DFT results

With rev-vdW-DF2, we obtain for an ordered monolayer of the carboxylic acid C7H6O2 (R-COOH → RCOO* + ½ H2, R = phenyl) on pristine Ag(111) (coverage 3.47 molecules nm⁻², 1 per surface cell) a mean number of bonds to the surface of 3 per molecule and a mean bond length from the molecule's O to the surface's Ag of 2.36 Å.
With rev-vdW-DF2, we obtain for an ordered monolayer of the carboxylic acid C13H10O2 (R-COOH → RCOO* + ½ H2, R = biphenyl-4-yl) on pristine Au(111) (coverage 3.92 molecules nm⁻², 2 per surface cell) (remark: without the herringbone reconstruction) a mean number of bonds to the surface of 2 per molecule and a mean bond length from the molecule's O to the surface's Au of 2.24 Å.
Calculations on an ordered monolayer of the carboxylic acid C7H6O2 (R-COOH → RCOO* + ½ H2, R = phenyl) on bare Nb(110) (5.21 molecules per nm², 2 per cell) with rev-vdW-DF2 (remark: a carboxylate has bent over, and binds through its carbon too) yield a mean number of bonds to the surface of 8.5 per molecule, a mean bond length from the molecule's O to the surface's Nb of 2.24 Å and a mean bond length from the molecule's C to the surface's Nb of 2.52 Å.
With rev-vdW-DF2, we obtain for an ordered monolayer of the phosphonic acid C6H2F5O3P (R-PO(OH)2 → RPO3H* + H*, R = pentafluorophenyl, H* on a surface anion) on clean AlN(10-10) surface (coverage 2.59 molecules nm⁻², 2 per surface cell) (remark: protons moved, so the layer isn't quite the equation's product) a mean number of bonds to the surface of 2 per molecule and a mean bond length from the molecule's O to the surface's Al of 1.77 Å.
With rev-vdW-DF2, we obtain for an ordered monolayer of the silanetriol C6H3F5O3Si (O-H* + R-Si(OH)3 → O-Si(OH)2R* + H2O, R = pentafluorophenyl) on (0001)-oriented alpha-quartz SiO2 substrate with 9.7 geminal surface hydroxyls per nm² (coverage 2.44 molecules nm⁻², 1 per surface cell) (remark: the silanes aren't cross-linked) a mean number of bonds to the surface of 1 per molecule and a bond length from the molecule's Si to the surface's O of 1.63 Å.